Calculated properties

Crystal	Symmetry	System	Theory	Remark	Result
wurtzite gallium mononitride	P6_3mc	Ca–P complex (Ca_{Ga}–P_{N}), charge 0, spin 1/2, about C3v symmetry, nucleus: N with 3 Ga at 1.88 to 1.91 Å and 1 Ca at 2.18 Å, 3.56 Å from the atom with the most spin, mean of 3 alike	DD-PBE0 on HSE06 geometries	-	isotropic ¹⁴N hyperfine coupling a 0.91 MHz; axial ¹⁴N hyperfine coupling b (A∥ = a + 2b) 1.00 MHz; quadrupole coupling eQVzz/h of ¹⁴N -2.93 MHz; net spin on the atom (in its Voronoi cell) 0.017 electrons
diffusion of the pair of substitutional Zn and a vacancy on Ru sites along the Σ3 (112)[1-10] symmetric tilt grain boundary in CsCl-type RuAl	-	-	r2SCAN	not checked against measurements	migration barrier (along [1-10]) 2.46 eV
4H-SiC	P63mc	F on C's site next to Mg on Si's site, 4H polytype, charge 0, spin 1/2, on the hexagonal site of C and the quasi-cubic site of Si, about C1 symmetry, nucleus: Si with 4 C at 1.87 to 1.90 Å, 3.11 Å from the atom with the most spin	HSE06	this charge is never the stable one; the isotropic part lacks core polarization	isotropic ²⁹Si hyperfine coupling a -18.3 MHz; axial ²⁹Si hyperfine coupling b (A∥ = a + 2b) -1.03 MHz
third intermediate in the aqueous cleavage of the Si-O bond of Si(CF3)(OH)2-OSiH3 (a cluster model of a low-k film or a silane's monolayer) by water	-	3 further explicit waters, in pure water, associative path; at this point: adduct	B3LYP-D4/C-PCM	-	Si-O distance (bond to the leaving group) 1.929 Å
tetragonal Ta4N3	I4/mmm	Mn atom occupying a Ta lattice site, vacancy-ordered rock-salt structure, the lowest of the inequivalent sites	optB86b-vdW on r2SCAN geometries	not checked against measurements	solution energy (against bulk Mn and bulk Ta) 1.31 eV
nitrogen migration along a Σ5 [001](210) symmetric tilt grain boundary of bcc-W	-	-	r2SCAN	this method missed its lab check	energy of the substitutional N above the most stable state of N there 1.03 eV; energy of the interstitial N above the most stable state of N there 0.00 eV
a bilayer of α-In2Se3-type Al2Se3 (fourfold side down) on α-In2Se3-type Al2Se3 (fourfold side up) in AcBbA CbBaC stacking	-	sites lettered from the bottom, anions in capitals	HSE06-D3(BJ) on r2SCAN+rVV10 geometries	not checked against measurements; sensitive to the layer spacing, which this method didn't relax	energy relative to AcBbA BaAcB stacking -2.94 meV per unit cell
aqueous conversion of [Fe(NO3)(OH)(H2O)4] (octahedral, quintet, ligand bound by 1 O) to [Fe(NO3)(OH)(H2O)3] (octahedral, quintet, ligand bound by 2 O)	-	balanced by liquid water; ligand, in any protonation state: nitrate	ωB97M-V/SMD//B3LYP-D4 with no outer waters	not checked against measurements	standard Gibbs energy change at 25 °C -9.9 kJ/mol